DFT results

1. PdAgZn2 (No. 225): HSE06 elastic constant C44 68.21 GPa, Poisson's ratio (Hill average) 0.382
2. BeHg4Se5 (No. 82), biaxially strained by +2% in the (001) plane: PBEsol lowest optical phonon at the zone centre (negative if imaginary) 25.99 cm⁻¹